(110)-oriented Au<sub>4</sub>SnSb<sub>3</sub> surface (Pm-3m, no. 221), a half-occupied layer of Au<sub>2</sub>Sb<sub>2</sub> termination above Au<sub>2</sub>SnSb; r2SCAN; surface energy γ 0.56 J/m²
(100)-oriented YSi surface (Pnma, no. 62), Y termination above Si; r2SCAN; surface energy γ 1.77 J/m²